Calculated properties

Crystal & System & Functional & Remark & Result \\
\hline
amorphous-phase InGaZnO$_4$ & O atom (bonded to 2 Ga and 1 Zn; 3.82 Å from the defect) at an O vacancy (charge +2; the missing O was bonded to 1 In, 1 Ga and 2 Zn; nearest metals Zn at 2.2 Å, Zn at 2.4 Å, In at 2.4 Å, Ga at 3.0 Å and In at 3.6 Å) & r²SCAN & such values missed their lab check; a learned potential made the glass; includes a lasting rearrangement of the glass & nuclear quadrupole coupling constant C_Q of ¹⁷O 3.96 MHz; EFG asymmetry parameter η 0.28 \\
amorphous 2:1:2 indium-gallium-zinc oxide & O atom (bonded to 1 In, 1 Ga and 2 Zn; 2.76 Å from the defect) at an O vacancy (charge +2; the missing O was bonded to 2 In and 2 Zn; nearest metals Zn at 1.8 Å, In at 2.3 Å, Zn at 2.9 Å, In at 2.9 Å and Zn at 3.2 Å) & LAK on r2SCAN geometries & such values missed their lab check; a learned potential made the glass & nuclear quadrupole coupling constant C_Q of ¹⁷O -2.37 MHz \\
amorphous 1:1:2 indium-gallium-zinc oxide & O atom (bonded to 1 In and 2 Zn at 1.95 to 2.05 Å), defect-free quenched configuration #6 & r²SCAN & such values missed their lab check; a learned potential made the glass & nuclear quadrupole coupling constant C_Q of ¹⁷O 5.53 MHz; EFG asymmetry parameter η 0.48 \\
amorphous 3:2:1 indium-gallium-zinc oxide & O atom (bonded to 2 In, 1 Ga and 1 Zn; 3.28 Å from the defect) at an O vacancy (charge +2; the missing O was bonded to 2 In and 2 Ga; nearest metals In at 2.2 Å, Ga at 2.2 Å, Ga at 2.3 Å, In at 2.4 Å and In at 3.0 Å) & HSE06 on r2SCAN geometries & such values missed their lab check; a learned potential made the glass; includes a lasting rearrangement of the glass; the sign means little, as η is near 1 & nuclear quadrupole coupling constant C_Q of ¹⁷O 2.37 MHz \\
amorphous 1:4:1 indium-gallium-zinc oxide & O atom (bonded to 1 In and 2 Ga at 1.89 to 2.18 Å), defect-free quenched configuration #1 & r²SCAN & such values missed their lab check; a learned potential made the glass & nuclear quadrupole coupling constant C_Q of ¹⁷O 3.84 MHz; EFG asymmetry parameter η 0.54 \\
amorphous GaZnO_x (Ga/Zn = 5/1) & O atom (bonded to 2 Ga; 2.74 Å from the defect) at interstitial H (charge -1; as H on metal; nearest metals Ga at 1.6 Å, Ga at 2.5 Å, Ga at 2.8 Å, Ga at 3.0 Å and Ga at 3.3 Å) & LAK on r2SCAN geometries & such values missed their lab check; a learned potential made the glass; usually not the lowest form at this charge; the sign means little, as η is near 1 & nuclear quadrupole coupling constant C_Q of ¹⁷O -4.94 MHz \\
amorphous 1:3:2 indium-gallium-zinc oxide & O atom (bonded to 2 In, 1 Ga and 1 Zn; 3.79 Å from the defect) at an O vacancy holding one H (charge +1; as H on metal; the missing O was bonded to 1 In, 1 Ga and 1 Zn; nearest metals Zn at 1.7 Å, Ga at 2.0 Å, In at 2.6 Å, Ga at 3.1 Å and Ga at 3.2 Å) & HSE06 on r2SCAN geometries & such values missed their lab check; a learned potential made the glass; the sign means little, as η is near 1 & nuclear quadrupole coupling constant C_Q of ¹⁷O 3.09 MHz \\
amorphous 2:2:1 indium-gallium-zinc oxide & O atom (bonded to 2 In and 1 Ga at 1.93 to 2.14 Å), defect-free quenched configuration #4 & r²SCAN & such values missed their lab check; a learned potential made the glass & nuclear quadrupole coupling constant C_Q of ¹⁷O 5.01 MHz; EFG asymmetry parameter η 0.43 \\
amorphous InGaO_x (In/Ga = 3/1) & O atom (neighbours In at 2.17 Å (which has 4 O), In at 2.20 Å (6 O), In at 2.21 Å (5 O), In at 2.42 Å (5 O); 2.63 Å from the defect) at an O vacancy (charge 0; the missing O was bonded to 3 In; nearest metals In at 1.8 Å, In at 2.2 Å, In at 2.3 Å, In at 2.8 Å and Ga at 3.8 Å) & LAK on r2SCAN geometries & such values missed their lab check; a learned potential made the glass & nuclear quadrupole coupling constant C_Q of ¹⁷O -2.92 MHz; EFG asymmetry parameter η 0.78 \\
amorphous InZnO_x (In/Zn = 1/1) & O atom (bonded to 2 In and 2 Zn at 1.95 to 2.23 Å), defect-free quenched configuration #1 & r2SCAN with semicore states & such values missed their lab check; a learned potential made the glass & nuclear quadrupole coupling constant C_Q of ¹⁷O -1.96 MHz \\
amorphous InZnO_x (In/Zn = 1/2) & O atom (bonded to 2 In and 2 Zn; 2.65 Å from the defect) at interstitial H (charge -1; as H on metal; nearest metals Zn at 1.5 Å, In at 2.2 Å, Zn at 2.5 Å, In at 2.6 Å and Zn at 2.8 Å) & HSE06 on r2SCAN geometries & such values missed their lab check; a learned potential made the glass; usually not the lowest form at this charge; includes a lasting rearrangement of the glass & nuclear quadrupole coupling constant C_Q of ¹⁷O -3.91 MHz \\
amorphous 4:2:3 indium-gallium-zinc oxide & O atom (bonded to 2 In and 1 Ga at 1.85 to 2.14 Å), defect-free quenched configuration #5 & HSE06 on r2SCAN geometries & such values missed their lab check; a learned potential made the glass & nuclear quadrupole coupling constant C_Q of ¹⁷O 5.05 MHz \\
amorphous InZnO_x (In/Zn = 1/3) & O atom (bonded to 2 In and 2 Zn at 1.96 to 2.15 Å), defect-free quenched configuration #3 & r²SCAN & such values missed their lab check; a learned potential made the glass & nuclear quadrupole coupling constant C_Q of ¹⁷O 2.12 MHz; EFG asymmetry parameter η 0.65 \\
amorphous 1:2:1 indium-gallium-zinc oxide & O atom (bonded to 1 In and 2 Ga; 2.70 Å from the defect) at an O vacancy holding one H (charge -1; as H on metal; the missing O was bonded to 3 In and 1 Ga; nearest metals Ga at 2.3 Å, In at 2.3 Å, In at 2.4 Å, In at 2.5 Å and Zn at 3.1 Å) & HSE06 on r2SCAN geometries & such values missed their lab check; a learned potential made the glass; it may ionize in a larger cell; metals trap two of the electrons, and in HSE06 such forms are almost never as stable as charge +1; includes a lasting rearrangement of the glass & nuclear quadrupole coupling constant C_Q of ¹⁷O 5.89 MHz \\
amorphous-phase Ga$_2$O$_3$ & O atom (bonded to 3 Ga; 3.62 Å from the defect) at an O vacancy holding one H (charge -1; as H on metal; the missing O was bonded to 4 Ga; nearest metals Ga at 1.2 Å, Ga at 1.5 Å, Ga at 3.2 Å, Ga at 3.4 Å and Ga at 3.4 Å) & HSE06 on r2SCAN geometries & such values missed their lab check; a learned potential made the glass; metals trap two of the electrons, and in HSE06 such forms are almost never as stable as charge +1 & nuclear quadrupole coupling constant C_Q of ¹⁷O 4.49 MHz \\
amorphous 2:3:1 indium-gallium-zinc oxide & O atom (bonded to 2 In, 1 Ga and 1 Zn; to 1 In, 1 Ga and 1 Zn without the defect; 3.63 Å from the defect) at an O vacancy holding one H (charge +1; as H on metal; the missing O was bonded to 1 In, 2 Ga and 1 Zn; nearest metals Ga at 2.0 Å, Ga at 2.2 Å, Zn at 2.2 Å, In at 2.6 Å and Ga at 2.9 Å) & r²SCAN & such values missed their lab check; a learned potential made the glass; includes a lasting rearrangement of the glass & nuclear quadrupole coupling constant C_Q of ¹⁷O 3.87 MHz; EFG asymmetry parameter η 0.18 \\